Simulation summary

At the r2SCAN level, the (211) surface of TaPt in P4/mmm shows a surface energy per unit area of 2.76 J/m^2.